hydroxylated monoclinic ZrO$_2$($\bar{1}$11) (bridging OH density 4.5 nm⁻²), band of the Hf-Cl stretch of Cl bonded to Hf (one mode per cell) at the reacting site before the step O-H* + O-HfCl3* → (O)2HfCl2* + HCl (earlier: HfCl4 binds at O-H and loses Cl as HCl), computational cell 1.3 nm² in area by r²SCAN+rVV10 (remark: less sure, as it couples to atoms that were held) -> share of the named motion in the band 60 %
amorphous Si$_3$N$_4$ with 4.3 NH$_2$/nm² and 4.3 NH/nm², band of the bend of NH bonded to two Si (mixed with the rock of CH3 bonded to N; antisymmetric Si-N stretch of NH bonded to two Si; one mode per cell) at the reacting site after the step N-H* + Hf(NMe2)4 → N-Hf(NMe2)3* + HNMe2, computational cell 1.2 nm² in area by r²SCAN+rVV10 (remark: one small patch, and a learned potential made the glass; the product may have lower forms) -> share of the named motion in the band 53 %